DFT results

r2SCAN+rVV10 gives CoCp(CO)2 adsorbed on bare α-quartz SiO2(0001), closed by siloxane bridges (intact molecule, surface coverage 0.70 nm^-2) a net Bader charge on the adsorbate of 0.02 e and a vacuum level shift on adsorption of -0.25 eV. r2SCAN+rVV10 gives MeOH adsorbed on diamond(100)-(2×1), with one H on each dimer atom (coverage 0.99 per nm², intact) a net Bader charge on the adsorbate of -0.02 e and a vacuum level shift on adsorption of 0.28 eV. rev-vdW-DF2 predicts that Al(CH3CH(CH2)CH3)3I on Al-terminated Al3Ta(110) has a net Bader charge on the adsorbate of -0.87 e, a work function change on adsorption (one adsorbate per 1.86 nm²) of 0.28 eV and a highest harmonic wavenumber of the adsorbate of 3003 cm-1. rev-vdW-DF2 gives SiCl3 adsorbed on Si-terminated IrSi(011) (axes b < a < c) (remark: some starts fell apart, so it may be short-lived) a net Bader charge on the adsorbate of 0.07 e, a work function change on adsorption (one adsorbate per 1.57 nm²) of 0.05 eV and a highest harmonic wavenumber of the adsorbate of 524 cm-1. rev-vdW-DF2 gives CHNH2 adsorbed on Ir(111) with an F precoverage of 9.7 nm⁻² (simulation cell of 1.03 nm² in the surface plane) a net Bader charge on the adsorbate of 0.19 e, a work function change on adsorption of -0.72 eV and a highest harmonic wavenumber of the adsorbate of 3211 cm-1. rev-vdW-DF2 gives O2 adsorbed on Ru(0001) precovered with 1.9 chd per nm² (1.59 nm² cell, chd: 1,3-cyclohexadiene) (remark: an adsorbed state may be short-lived; only a state on top of the layer, and a chemisorbed one may have been missed) a net Bader charge on the adsorbate of -0.29 e, a work function change on adsorption of 0.45 eV and a highest harmonic wavenumber of the adsorbate of 1304 cm-1. r2SCAN+rVV10 predicts that SiMe(NMe2)3 adsorbed on hydroxylated α-Al2O3(0001), with 15.3 bridging OH per nm² (intact molecule, surface coverage 0.73 nm^-2) has a net Bader charge on the adsorbate of 0.03 e and a vacuum level shift on adsorption of -0.20 eV. rev-vdW-DF2 gives the CH2C(C)N adsorbate on the Si termination of hexagonal MoSi2(10-11) a net Bader charge on the adsorbate of -3.09 e, a work function change on adsorption (one adsorbate per 1.07 nm²) of -0.36 eV and a highest harmonic wavenumber of the adsorbate of 3039 cm-1. rev-vdW-DF2 gives atomic P adsorbed on Si-terminated MnP-type RhSi(011) (axes b < a < c) a net Bader charge on the adsorbate of -0.65 e, a work function change on adsorption (one adsorbate per 1.58 nm²) of 0.05 eV and a highest harmonic wavenumber of the adsorbate of 311 cm-1. r2SCAN+rVV10 gives atomic Cl adsorbed on bare θ-TaN(0001), ending in Ta (areal density of adsorbates: 1.12 nm⁻²) (remark: the surface is metastable, as it has a lower form) a net Bader charge on the adsorbate of -0.70 e, a work function change on adsorption of -0.27 eV and a magnitude of the adsorbate's Hirshfeld spin moment of 0.00 μB. rev-vdW-DF2 predicts that CCCC adsorbed on Al-terminated θ-CuAl2(001) has a net Bader charge on the adsorbate of -3.53 e, a work function change on adsorption (one adsorbate per 1.46 nm²) of 0.31 eV and a highest harmonic wavenumber of the adsorbate of 1768 cm-1. r2SCAN+rVV10 gives H2O adsorbate on 4H-SiC(0001) with a complete Si–OH termination layer (intact molecule, surface coverage 1.02 nm^-2) (remark: an idealized termination) a net Bader charge on the adsorbate of 0.02 e and a vacuum level shift on adsorption of 0.23 eV. rev-vdW-DF2 predicts that H2(ads) on Rh(111) precovered with cyclopentadienyl (Cp) groups at 1.3 per nm² (simulation cell of 1.57 nm² in the surface plane) (remark: it may split as it lands) has a net Bader charge on the adsorbate of -0.01 e, a work function change on adsorption of -0.08 eV and a highest harmonic wavenumber of the adsorbate of 2123 cm-1. rev-vdW-DF2 gives SiH2I/NiSi2(111) (Si-terminated) a net Bader charge on the adsorbate of -0.03 e, a work function change on adsorption (one adsorbate per 1.15 nm²) of 0.06 eV and a highest harmonic wavenumber of the adsorbate of 2144 cm-1. r2SCAN+rVV10 predicts that adsorbed WF6 on an unsupported WSe2 monolayer (intact molecule, surface coverage 0.66 nm^-2) (remark: the gap nearly closes, so it's sensitive to the cell and method) has a net Bader charge on the adsorbate of -0.06 e and a vacuum level shift on adsorption of 0.03 eV. rev-vdW-DF2 gives CH2CN adsorbed on the Cu(111) surface a net Bader charge on the adsorbate of -0.43 e, a work function change on adsorption (one adsorbate per 0.9 nm²) of -0.21 eV and a highest harmonic wavenumber of the adsorbate of 3076 cm-1. rev-vdW-DF2 predicts that CH2C(CH2)NCHCH adsorbed on Ni/Si-terminated NiSi(010) (axes b < a < c) has a net Bader charge on the adsorbate of -1.93 e, a work function change on adsorption (one adsorbate per 1.16 nm²) of -0.79 eV and a highest harmonic wavenumber of the adsorbate of 3139 cm-1. r2SCAN+rVV10 predicts that SiMe3(OEt) adsorbed on hydroxylated monoclinic ZrO2(-111), with 4.5 bridging OH per nm² (intact molecule, surface coverage 0.75 nm^-2) (remark: a bond of the surface opens) has a net Bader charge on the adsorbate of 0.02 e and a vacuum level shift on adsorption of -0.74 eV. r2SCAN+rVV10 gives AlCl3 adsorbed on InP(100)-(2×2), ending in P dimers with one H each (intact molecule, surface coverage 0.72 nm^-2) a net Bader charge on the adsorbate of -0.09 e and a vacuum level shift on adsorption of 0.71 eV. rev-vdW-DF2 gives Mo(HCl)(NH)Cl4* on the Mo/N-terminated β-Mo2N(001) surface a net Bader charge on the adsorbate of -1.65 e, a work function change on adsorption (one adsorbate per 1.08 nm²) of 0.95 eV and a highest harmonic wavenumber of the adsorbate of 3163 cm-1. rev-vdW-DF2 gives CH3 adsorbed on the CO-precovered (8.5 nm⁻²), Al/Ni-terminated NiAl(110) surface (simulation cell of 0.94 nm² in the surface plane) a net Bader charge on the adsorbate of -0.64 e, a work function change on adsorption of 0.01 eV and a highest harmonic wavenumber of the adsorbate of 3078 cm-1. r2SCAN+rVV10 predicts that dicobalt hexacarbonyl tert-butylacetylene adsorbed on bare RuAl(110) (intact molecule, surface coverage 1.00 nm^-2) (remark: at best metastable, as a reacted form is lower in r2SCAN+rVV10) has a net Bader charge on the adsorbate of -2.31 e and a work function change on adsorption of -0.08 eV. rev-vdW-DF2 gives Mo(CH2CHCH2)3(CH2CHCH) adsorbed on the Mo(110) surface a net Bader charge on the adsorbate of -3.37 e, a work function change on adsorption (one adsorbate per 1.75 nm²) of -0.93 eV and a highest harmonic wavenumber of the adsorbate of 3062 cm-1. rev-vdW-DF2 gives the N(CH3)2 adsorbate on the Al/Co-terminated CoAl(110) facet a net Bader charge on the adsorbate of -0.67 e, a work function change on adsorption (one adsorbate per 0.91 nm²) of -0.72 eV and a highest harmonic wavenumber of the adsorbate of 2963 cm-1. r2SCAN+rVV10 gives HF adsorbed on a-Si2N2O (1.7 NH2 nm⁻², 3.4 OH nm⁻², 3.4 NH nm⁻²) (intact molecule, surface coverage 0.85 nm^-2) (remark: one small patch, and a learned potential made the glass; the surface is metastable, as it has a lower form) a net Bader charge on the adsorbate of -0.11 e and a vacuum level shift on adsorption of 0.22 eV. rev-vdW-DF2 gives AlH3(N(CH3)3) adsorbed on Al/Sc-terminated Al3Sc(111) precovered with 10.3 Sc per nm² (simulation cell of 1.16 nm² in the surface plane) (remark: it may split as it lands) a net Bader charge on the adsorbate of -1.64 e, a work function change on adsorption of -1.15 eV and a highest harmonic wavenumber of the adsorbate of 3049 cm-1. r2SCAN+rVV10 gives adsorbed CO on a bare α-MoO3 (010) surface (intact molecule, surface coverage 0.77 nm^-2) (remark: electrons probably enter the slab's conduction band, so it's sensitive to the cell and method; at best metastable, as a reacted form is lower in r2SCAN+rVV10; a bond of the surface opens) a net Bader charge on the adsorbate of 1.29 e and a vacuum level shift on adsorption of -0.30 eV. r2SCAN+rVV10 gives SiCl4 on NH-terminated TiN(111), with 1 ML NH in the next-layer N sites (intact molecule, surface coverage 1.08 nm^-2) (remark: an idealized termination) a net Bader charge on the adsorbate of -0.01 e and a work function change on adsorption of 0.03 eV. r2SCAN+rVV10 gives HNMe2 adsorbed on hydroxylated rutile SnO2(110), with 4.7 terminal OH and 4.7 bridging OH per nm² (intact molecule, surface coverage 0.78 nm^-2) a net Bader charge on the adsorbate of 0.08 e and a vacuum level shift on adsorption of -0.37 eV. rev-vdW-DF2 gives Si-terminated CoSi2(111) slab with adsorbed cyclo[CH(SiCl)CHCHCHCH] a net Bader charge on the adsorbate of -0.85 e, a work function change on adsorption (one adsorbate per 1.12 nm²) of -0.45 eV and a highest harmonic wavenumber of the adsorbate of 3103 cm-1. r2SCAN+rVV10 predicts that ZrCp(NMe2)3 adsorbed on fluorinated monoclinic HfO2(-111), with 18.3 F per nm² (intact molecule, surface coverage 0.76 nm^-2) (remark: partly dissociated, with a bond stretched by over 18%; the surface is metastable, as it has a lower form; a bond of the surface opens) has a net Bader charge on the adsorbate of 0.35 e and a vacuum level shift on adsorption of -2.04 eV. r2SCAN+rVV10 predicts that NO adsorbed on Cl-terminated Si(100)-(2×1) with one Cl per dimer atom (intact molecule, surface coverage 0.85 nm^-2) (remark: the gap nearly closes, so it's sensitive to the cell and method; at best metastable, as a reacted form is lower in r2SCAN+rVV10) has a net Bader charge on the adsorbate of 0.00 e, a vacuum level shift on adsorption of -0.04 eV and a magnitude of the adsorbate's Hirshfeld spin moment of 0.98 μB.